First-principles data

At the DFT-r2SCAN level, AgCu₄F₇ (space group No. 44) shows an rms displacement of F along the a axis at 298 K of 0.140 angstrom, a b-axis RMS displacement of F at 298 K of 0.140 angstrom and a F c-axis RMS displacement at 298 K of 0.154 angstrom.

According to r2SCAN+rVV10, K₂MgSnTe₄ (space group No. 121) has a K c-axis RMS displacement at 298 K of 0.148 angstrom, a square root of the mean-square displacement (MSD) of K along an axis normal to c at 298 K of 0.163 angstrom, a Mg c-axis RMS displacement at 298 K of 0.117 angstrom, a square root of the mean-square displacement (MSD) of Mg along an axis normal to c at 298 K of 0.152 angstrom, a Sn c-axis RMS displacement at 298 K of 0.106 angstrom and a square root of the mean-square displacement (MSD) of Sn along an axis normal to c at 298 K of 0.125 angstrom.

According to DFT-r2SCAN, AgCu₂MnS₄ (space group No. 121) has a S c-axis RMS displacement at 298 K of 0.134 angstrom and a square root of the mean-square displacement (MSD) of S along an axis normal to c at 298 K of 0.124 angstrom.

According to r2SCAN+U, Bi₆CoO₈(SO₄)₂ (space group No. 5) has an rms displacement of Bi along the a axis at 298 K of 0.094 angstrom, a b-axis RMS displacement of Bi at 298 K of 0.090 angstrom, a Bi c-axis RMS displacement at 298 K of 0.093 angstrom, an rms displacement of Co along the a axis at 298 K of 0.089 angstrom, a b-axis RMS displacement of Co at 298 K of 0.136 angstrom and a Co c-axis RMS displacement at 298 K of 0.089 angstrom.